Relaxed structures from a DFT study of As on Al's site at the As core of the 30° Shockley partial in AlAs (F-43m)

They can include metastable forms and reference structures, such as a clean host or a free molecule. Learned potentials proposed many of the starting structures, and made any amorphous part.

Carriers that the clean core traps (288 Al and 288 As atoms, charge +2), relaxed in r2SCAN:
576
Lattice="21.4726 -19.6914 0.9582 20.3661 19.6914 -0.876 0 0 16.0645" pbc="T T T"
As 12.512 9.414 -0.374
Al 14.849 10.223 -0.256
Al 28.768 10.236 -0.31
As 17.215 6.142 -0.203
As 24.184 6.134 -0.168
Al 19.538 6.953 -0.169
Al 26.489 6.957 -0.226
As 19.511 9.41 -0.188
As 26.463 9.408 -0.232
Al 21.831 10.225 -0.182
As 14.875 12.691 -0.236
As 21.833 12.683 -0.152
Al 17.21 13.504 -0.161
Al 24.147 13.5 -0.18
As 21.944 2.856 -0.083
Al 17.284 3.687 -0.133
Al 24.247 3.68 -0.108
As 17.272 15.969 -0.077
As 24.169 15.958 -0.107
Al 19.61 16.804 -0.051
Al 15.238 0.416 0.042
Al 22.074 0.402 0.046
As 12.994 -0.461 0.127
As 19.767 -0.414 0.057
Al 19.904 -2.869 0.171
Al 26.914 -2.874 0.237
Al 13.016 -2.923 0.28
As 29.34 -6.959 0.388
As 31.688 -3.613 0.376
Al 10.744 -6.306 0.462
Al 31.668 -6.111 0.479
As 10.779 -3.896 0.468
As 8.402 -7.016 0.593
Al 6.102 -2.901 0.707
Al 34.051 -2.902 0.778
As 6.148 -0.429 0.846
Al 3.909 0.444 0.95
As 34.325 -0.43 1.1
As 41.27 -0.423 1.058
Al 38.979 0.419 1.114
As 4.236 2.886 1.2
Al 6.598 3.683 1.269
Al 34.607 3.787 1.43
As 6.653 6.144 1.373
Al 32.257 0.669 1.52
As 34.595 6.219 1.494
As 32.281 3.045 1.642
Al 9 6.927 1.556
Al 11.345 10.25 1.612
As 11.44 2.817 1.665
As 13.706 6.137 1.711
Al 29.952 7.009 1.665
As 29.942 9.45 1.681
As 9.596 -0.615 1.753
Al 13.763 3.677 1.787
Al 27.694 3.708 1.827
As 20.704 6.134 1.847
As 27.659 6.157 1.78
Al 16.037 6.952 1.792
Al 23.018 6.952 1.838
As 16.02 9.414 1.765
As 22.99 9.407 1.823
Al 18.349 10.226 1.818
Al 25.302 10.222 1.784
As 18.364 12.688 1.848
As 25.297 12.676 1.811
As 18.456 2.862 1.897
As 25.412 2.859 1.908
Al 20.771 3.679 1.911
Al 20.688 13.507 1.867
As 20.74 15.968 1.948
Al 23.061 16.803 1.928
Al 25.571 0.407 2.036
As 16.307 -0.415 2.105
As 23.27 -0.421 2.059
As 30.195 -0.41 2.051
Al 11.786 0.403 2.054
Al 18.609 0.41 2.061
As 18.765 -16.812 2.191
Al 21.087 -15.981 2.158
As 21.147 -13.522 2.24
As 21.085 -3.689 2.186
Al 16.439 -2.871 2.212
Al 23.401 -2.877 2.194
Al 16.546 -12.674 2.294
Al 23.473 -12.705 2.251
As 16.536 -10.225 2.326
As 23.495 -10.243 2.282
Al 18.852 -9.414 2.282
Al 25.823 -9.432 2.328
As 18.827 -6.959 2.268
As 25.818 -6.966 2.302
Al 14.182 -6.163 2.348
Al 21.143 -6.146 2.253
As 14.141 -3.705 2.307
As 28.117 -3.682 2.286
Al 30.451 -2.876 2.338
Al 28.147 -6.155 2.374
Al 9.564 -3.015 2.394
As 30.494 -10.284 2.472
Al 11.895 -9.445 2.46
As 11.881 -7.001 2.494
As 32.836 -6.956 2.519
Al 7.239 -6.205 2.61
Al 35.18 -6.175 2.72
As 7.253 -3.756 2.664
Al 7.499 0.414 2.732
As 35.229 -3.7 2.799
Al 37.588 -2.893 2.892
As 2.839 -0.424 2.967
Al 0.552 0.421 3.021
As 37.766 -0.425 3.091
Al 35.501 0.468 3.147
As 7.819 2.823 3.263
As 35.676 2.908 3.426
Al 33.443 7.003 3.53
Al 10.189 3.587 3.607
As 10.181 6.072 3.593
As 12.512 9.412 3.644
Al 31.086 3.797 3.676
As 31.119 6.225 3.662
Al 12.511 6.933 3.697
Al 28.775 10.25 3.699
As 14.944 2.856 3.835
As 28.843 2.893 3.85
As 17.21 6.133 3.815
As 24.186 6.139 3.845
Al 19.535 6.949 3.849
Al 26.49 6.969 3.791
As 19.514 9.408 3.828
As 26.469 9.42 3.782
Al 14.846 10.228 3.761
Al 21.834 10.227 3.835
As 14.866 12.7 3.782
Al 24.163 13.509 3.835
As 21.944 2.858 3.929
Al 17.274 3.675 3.887
Al 24.243 3.685 3.907
As 21.846 12.688 3.864
Al 17.203 13.506 3.855
As 17.256 15.971 3.94
As 24.217 15.973 3.907
Al 22.093 0.404 4.048
Al 28.995 0.458 4.032
Al 19.591 16.801 3.964
As 19.797 -0.42 4.062
As 26.728 -0.426 4.075
Al 15.085 0.408 4.08
As 22.224 -16.811 4.161
Al 17.636 -15.97 4.215
Al 24.557 -15.983 4.174
As 17.609 -3.696 4.215
As 24.584 -3.695 4.224
Al 19.915 -2.874 4.185
As 12.748 -0.429 4.191
As 17.674 -13.514 4.291
As 24.627 -13.524 4.263
Al 19.995 -12.695 4.256
Al 26.961 -12.714 4.329
As 20.005 -10.237 4.288
As 26.993 -10.248 4.349
Al 15.378 -9.424 4.347
Al 22.328 -9.424 4.286
As 15.355 -6.974 4.34
As 22.311 -6.964 4.269
Al 17.664 -6.15 4.278
Al 24.635 -6.156 4.297
Al 12.958 -2.882 4.3
Al 26.905 -2.883 4.264
As 13.069 -10.253 4.435
As 29.337 -6.961 4.408
As 31.687 -3.624 4.414
Al 29.328 -9.441 4.457
Al 10.689 -6.145 4.486
Al 31.668 -6.123 4.502
As 10.645 -3.657 4.498
As 8.395 -6.992 4.606
Al 6.175 -2.9 4.718
Al 34.049 -2.894 4.808
As 6.434 -0.434 4.812
Al 4.094 0.412 4.936
As 34.299 -0.418 5.128
As 41.196 -0.424 5.073
Al 38.907 0.423 5.133
As 4.267 2.868 5.207
Al 6.616 3.673 5.269
As 6.663 6.137 5.377
Al 34.598 3.783 5.476
As 34.591 6.217 5.527
Al 9.004 6.927 5.565
Al 11.346 10.251 5.63
Al 32.246 0.671 5.673
As 11.397 2.787 5.706
As 32.269 3.049 5.681
As 13.695 6.118 5.732
Al 29.944 7.016 5.685
As 29.938 9.455 5.689
Al 13.741 3.652 5.813
As 27.652 6.161 5.795
Al 16.029 6.943 5.807
As 16.017 9.407 5.777
As 22.99 9.404 5.839
Al 18.347 10.223 5.832
Al 25.302 10.218 5.802
As 25.293 12.67 5.833
As 18.463 2.861 5.911
As 25.398 2.859 5.923
Al 20.776 3.678 5.928
Al 27.677 3.714 5.861
As 20.707 6.133 5.863
Al 23.02 6.949 5.855
As 18.365 12.686 5.858
Al 20.69 13.507 5.877
Al 23.065 16.808 5.928
Al 18.624 0.408 6.045
As 20.744 15.969 5.951
As 16.328 -0.422 6.058
As 23.238 -0.427 6.076
As 30.169 -0.42 6.078
Al 25.527 0.406 6.057
As 18.747 -16.812 6.212
Al 21.073 -15.98 6.177
As 21.078 -3.693 6.208
Al 16.44 -2.876 6.211
Al 23.392 -2.881 6.213
As 21.139 -13.522 6.257
Al 16.542 -12.676 6.318
Al 23.465 -12.701 6.269
As 16.533 -10.227 6.35
As 23.491 -10.241 6.298
Al 18.85 -9.416 6.302
Al 25.82 -9.433 6.347
As 18.822 -6.961 6.29
As 25.814 -6.968 6.32
Al 14.186 -6.169 6.348
Al 21.139 -6.15 6.272
As 14.142 -3.714 6.284
As 28.108 -3.686 6.309
Al 11.659 0.389 6.273
Al 11.894 -9.45 6.443
As 11.883 -7.007 6.439
Al 28.143 -6.158 6.396
Al 30.441 -2.883 6.376
As 30.496 -10.285 6.486
As 32.836 -6.957 6.541
Al 7.235 -6.217 6.638
Al 9.537 -3.012 6.631
Al 35.175 -6.162 6.742
As 7.232 -3.772 6.718
As 35.218 -3.685 6.833
Al 37.578 -2.887 6.914
As 2.861 -0.416 6.908
Al 0.564 0.421 6.982
Al 7.369 0.438 6.955
As 37.73 -0.421 7.125
Al 35.447 0.452 7.244
As 9.541 -0.606 7.254
As 7.781 2.857 7.3
As 35.663 2.899 7.462
Al 10.167 3.606 7.637
As 10.174 6.084 7.611
Al 33.427 7.023 7.558
Al 31.078 3.808 7.722
As 31.106 6.239 7.677
Al 12.508 6.936 7.714
As 12.513 9.414 7.66
Al 28.768 10.235 7.716
As 14.967 2.858 7.848
As 17.217 6.141 7.829
Al 26.488 6.958 7.816
As 19.513 9.409 7.844
As 26.463 9.408 7.801
Al 14.848 10.227 7.774
As 14.873 12.697 7.791
As 28.833 2.891 7.86
Al 17.286 3.686 7.899
Al 24.244 3.678 7.934
As 24.183 6.132 7.865
Al 19.54 6.952 7.864
Al 21.832 10.224 7.851
As 21.834 12.682 7.88
Al 17.209 13.507 7.867
Al 24.148 13.499 7.852
As 17.271 15.971 7.947
As 24.17 15.957 7.924
Al 28.947 0.448 8.039
As 21.942 2.854 7.951
Al 19.608 16.805 7.974
As 19.764 -0.416 8.086
As 26.684 -0.427 8.074
Al 15.241 0.416 8.075
Al 22.071 0.4 8.075
As 22.229 -16.813 8.166
Al 17.618 -15.976 8.239
Al 24.564 -15.986 8.177
As 17.592 -3.688 8.233
As 24.575 -3.7 8.24
Al 19.902 -2.871 8.203
As 12.996 -0.461 8.159
As 17.671 -13.519 8.311
As 24.629 -13.527 8.269
Al 19.991 -12.699 8.275
Al 26.966 -12.725 8.339
As 20.004 -10.242 8.305
Al 22.325 -9.427 8.305
As 22.308 -6.969 8.286
Al 24.63 -6.159 8.314
Al 17.653 -6.145 8.296
Al 13.017 -2.923 8.312
Al 26.892 -2.879 8.284
As 26.994 -10.257 8.363
Al 15.367 -9.415 8.366
As 15.34 -6.962 8.359
As 29.337 -6.965 8.426
As 31.69 -3.621 8.437
As 13.049 -10.221 8.454
Al 29.328 -9.444 8.472
Al 10.744 -6.307 8.494
Al 31.666 -6.114 8.52
As 10.78 -3.897 8.5
As 8.403 -7.017 8.621
Al 6.103 -2.902 8.738
Al 34.044 -2.828 8.842
As 6.148 -0.43 8.875
Al 3.91 0.443 8.977
As 41.258 -0.42 9.071
Al 38.96 0.417 9.126
As 34.18 -0.368 9.193
As 4.237 2.885 9.231
Al 6.598 3.683 9.301
As 6.654 6.144 9.405
Al 34.543 3.769 9.501
As 34.587 6.21 9.538
Al 9 6.927 9.589
Al 11.345 10.252 9.647
As 11.441 2.817 9.697
As 32.236 3.028 9.678
As 13.707 6.136 9.744
Al 29.944 7.025 9.705
As 29.938 9.463 9.711
As 9.596 -0.615 9.786
Al 13.764 3.677 9.819
As 27.658 6.151 9.816
Al 16.038 6.952 9.823
As 16.021 9.414 9.793
Al 18.349 10.227 9.848
Al 25.304 10.222 9.818
As 25.298 12.677 9.844
As 18.458 2.861 9.931
As 25.413 2.858 9.947
Al 20.773 3.677 9.948
Al 27.705 3.697 9.895
As 20.706 6.133 9.881
Al 23.02 6.95 9.874
As 22.991 9.406 9.856
As 18.364 12.689 9.876
Al 20.688 13.508 9.897
As 30.074 -0.437 10.014
As 20.739 15.97 9.975
Al 23.06 16.803 9.958
As 16.311 -0.414 10.138
As 23.247 -0.425 10.094
Al 11.787 0.403 10.087
Al 18.614 0.409 10.096
Al 25.541 0.404 10.082
As 18.757 -16.816 10.221
Al 21.079 -15.984 10.188
As 21.078 -3.693 10.219
Al 16.441 -2.87 10.245
Al 23.391 -2.88 10.229
As 21.143 -13.526 10.271
Al 16.533 -12.679 10.333
Al 23.469 -12.709 10.283
As 23.49 -10.249 10.314
Al 18.848 -9.417 10.315
As 18.823 -6.962 10.3
As 25.808 -6.977 10.335
Al 21.139 -6.15 10.286
As 14.142 -3.704 10.34
As 28.091 -3.701 10.322
Al 32.204 0.675 10.334
As 16.533 -10.229 10.36
Al 25.817 -9.439 10.361
Al 14.183 -6.161 10.381
Al 28.134 -6.163 10.409
Al 9.564 -3.016 10.426
Al 30.408 -2.85 10.366
As 30.495 -10.284 10.505
Al 11.894 -9.441 10.495
As 11.881 -6.997 10.526
As 32.84 -6.956 10.555
Al 7.24 -6.207 10.642
Al 35.182 -6.167 10.748
As 7.253 -3.757 10.696
As 35.241 -3.698 10.824
Al 7.497 0.413 10.764
Al 37.596 -2.887 10.921
As 2.838 -0.424 10.992
Al 0.55 0.421 11.039
As 37.809 -0.429 11.113
Al 35.518 0.389 11.187
As 7.818 2.822 11.295
As 35.668 2.863 11.455
Al 10.188 3.587 11.639
As 10.181 6.071 11.625
Al 33.433 7.012 11.566
Al 31.137 3.838 11.721
As 31.105 6.264 11.7
Al 12.51 6.933 11.729
As 12.513 9.411 11.676
Al 28.775 10.253 11.735
As 17.211 6.134 11.846
Al 26.495 6.966 11.828
As 26.47 9.419 11.817
Al 14.847 10.225 11.79
As 14.87 12.694 11.807
As 14.944 2.856 11.867
As 28.89 2.864 11.881
Al 17.275 3.676 11.92
Al 24.25 3.682 11.947
As 24.19 6.137 11.881
Al 19.535 6.95 11.881
As 19.513 9.41 11.86
Al 21.834 10.228 11.867
As 21.844 12.69 11.895
Al 17.204 13.505 11.886
Al 24.162 13.511 11.868
As 24.215 15.975 11.939
As 21.948 2.858 11.967
As 17.262 15.968 11.969
Al 19.595 16.801 11.995
As 19.8 -0.419 12.101
As 26.698 -0.425 12.114
Al 15.086 0.409 12.112
Al 22.096 0.405 12.093
Al 28.992 0.393 12.057
As 22.223 -16.811 12.188
Al 17.608 -15.983 12.243
Al 24.556 -15.983 12.204
As 17.61 -3.694 12.249
Al 19.915 -2.873 12.22
As 12.749 -0.428 12.223
As 17.672 -13.523 12.322
As 24.628 -13.524 12.294
Al 19.99 -12.701 12.287
As 20.003 -10.241 12.32
Al 22.324 -9.427 12.319
As 22.306 -6.968 12.302
Al 24.63 -6.159 12.329
Al 17.665 -6.148 12.311
As 24.574 -3.7 12.257
Al 12.958 -2.881 12.333
Al 26.891 -2.876 12.296
Al 26.962 -12.713 12.361
As 26.995 -10.247 12.381
Al 15.379 -9.42 12.38
As 15.356 -6.97 12.373
As 29.344 -6.955 12.438
As 31.705 -3.595 12.427
As 13.072 -10.244 12.469
Al 29.33 -9.435 12.488
Al 10.689 -6.143 12.518
Al 31.671 -6.093 12.526
As 10.645 -3.655 12.531
As 8.394 -6.989 12.64
Al 6.173 -2.901 12.75
Al 34.086 -2.864 12.835
As 6.43 -0.434 12.844
Al 32.29 0.675 12.932
Al 4.089 0.412 12.967
As 41.223 -0.426 13.103
As 34.43 -0.445 13.229
Al 38.941 0.42 13.153
As 4.265 2.869 13.239
Al 6.615 3.673 13.3
As 6.662 6.138 13.409
Al 34.579 3.776 13.484
As 34.601 6.216 13.551
Al 9.004 6.928 13.597
As 11.396 2.787 13.738
As 32.294 3.005 13.693
Al 29.945 7.027 13.72
As 29.938 9.464 13.731
Al 11.345 10.255 13.659
Al 13.74 3.652 13.845
As 13.694 6.118 13.764
As 27.659 6.151 13.828
Al 16.028 6.943 13.839
As 16.017 9.407 13.81
Al 25.302 10.219 13.833
As 18.462 2.862 13.944
Al 27.71 3.696 13.867
As 20.707 6.134 13.895
Al 23.02 6.95 13.886
As 22.989 9.405 13.872
Al 18.346 10.223 13.864
As 18.364 12.686 13.892
As 25.292 12.672 13.865
Al 20.689 13.508 13.91
As 25.418 2.859 13.96
Al 20.776 3.679 13.96
As 20.742 15.97 13.986
Al 23.064 16.809 13.962
As 16.328 -0.42 14.092
As 23.252 -0.423 14.125
As 30.306 -0.359 14.061
Al 18.624 0.41 14.081
Al 25.548 0.406 14.103
As 18.753 -16.812 14.233
Al 21.075 -15.98 14.204
As 21.081 -3.691 14.243
Al 16.441 -2.875 14.244
Al 23.395 -2.878 14.247
As 21.143 -13.521 14.287
Al 16.544 -12.674 14.344
Al 23.467 -12.698 14.3
As 23.494 -10.238 14.33
Al 18.852 -9.413 14.334
As 18.825 -6.959 14.323
Al 21.141 -6.147 14.305
As 14.142 -3.712 14.317
As 28.125 -3.674 14.328
Al 11.658 0.389 14.305
As 16.537 -10.224 14.381
Al 25.823 -9.428 14.378
As 25.821 -6.963 14.35
Al 14.187 -6.166 14.38
Al 28.15 -6.144 14.419
Al 30.447 -2.807 14.36
As 30.496 -10.284 14.517
Al 11.894 -9.445 14.475
As 11.883 -7.003 14.472
As 32.837 -6.952 14.565
Al 7.234 -6.217 14.673
Al 9.536 -3.012 14.664
Al 35.183 -6.18 14.77
As 7.231 -3.772 14.752
As 35.242 -3.714 14.85
Al 37.595 -2.891 14.946
As 2.864 -0.415 14.945
Al 0.567 0.422 15.022
Al 7.366 0.438 14.987
As 37.818 -0.431 15.167
Al 35.557 0.451 15.208
As 9.539 -0.606 15.286
As 7.78 2.857 15.332
As 35.691 2.899 15.466
As 10.173 6.084 15.643
Al 33.436 7.027 15.569
Al 10.165 3.605 15.669
Al 31.116 3.794 15.68
As 31.121 6.229 15.706
Al 12.507 6.937 15.745
As 14.966 2.858 15.88
As 28.866 2.894 15.891
Al 29.047 0.451 16.009
As 26.763 -0.417 16.115
As 22.229 -16.811 16.198
Al 24.564 -15.985 16.209
Al 17.637 -15.971 16.262
As 17.681 -13.515 16.338
As 24.63 -13.525 16.301
Al 19.998 -12.695 16.305
As 20.01 -10.237 16.336
Al 22.331 -9.422 16.336
As 22.316 -6.962 16.318
Al 24.639 -6.151 16.344
Al 17.655 -6.143 16.328
As 17.593 -3.687 16.267
As 24.592 -3.69 16.271
Al 26.967 -12.723 16.371
As 26.996 -10.253 16.395
Al 15.37 -9.413 16.395
As 15.341 -6.96 16.391
As 13.053 -10.218 16.484
Al 29.329 -9.441 16.503
